First-principles data

compound; symmetry; case; theory; remark; result
tetragonal CuAsO4; I4_1md; (110) surface, 4.5 Å slab; DFT-r2SCAN; -; ionisation energy 8.4 eV
tetragonal Hf2Ba3O7; I4/mmm; Sc_Hf defect, 1/4 substitution; DFT-PBEsol; -; largest single-site spin moment (m_max) 0.139 μB
UBi2O6; P-3m1; (11-20) surface, 5.8 Å film; HISS; -; EA 2.6 eV
tetragonal YMg4Ca5; P4/mmm; -; HSE12s; -; calculated band-gap energy 0.0 eV
Zr2CS MAX phase; P63/mmc; -; DFT-r2SCAN; -; formation enthalpy -1.6 eV/atom
orthorhombic Bi2ZnBa2; Cmc2_1; (100) surface, 9.7 Å slab; DFT-HSE06; doubtful: it includes the strain energy of another functional's geometry; surface energy 0.6 J m⁻²
tetragonal Cd2Au4Ca; I4/mmm; Pt_Au defect, 1/16 substitution; PET-OMat-S (machine-learned potential); -; substitution energy 0.0 eV
monoclinic ordered Y2NiSi1.5Ge0.5; Cm; -; PET-OMat-S (machine-learned potential); -; compression modulus 95 GPa
tetragonal NiIrBaSi2; I-4m2; (100) surface, 6.0 Å slab; DFT-r2SCAN; -; density of states within about 0.2 eV of the Fermi energy 0.493 states/eV per atom
monoclinic Ag3CdPt; Cm; -; DFT-PBEsol; -; atomic volume 17 Å³ per atom
monoclinic V2Zn2MgO8; C2/m; -; DFT-HSE06; -; calculated band-gap energy 4.6 eV
trigonal Pt2RhMg3; P-3m1; neutral V_Rh defect, supercell size: 48 atoms; OFR2; -; density of states within about 0.4 eV of the Fermi energy 0.260 states/eV per atom